DFT results

adsorbate-free InP(001) in the 2×4 mixed-dimer structure, neutral O atom on P's site, 2.77 nm² supercell by r2SCAN+rVV10 (remark: includes a rearrangement of the surface) → q(O) from Bader partitioning, first atomic layer -1.25 e